Crystal	Symmetry	Functional	Average distance from Sc to its 4 nearest neighbors [Å]	Average distance from Al to its 4 nearest neighbors [Å]
Cu2ScAlCl8	C2	r2SCAN	2.358	2.157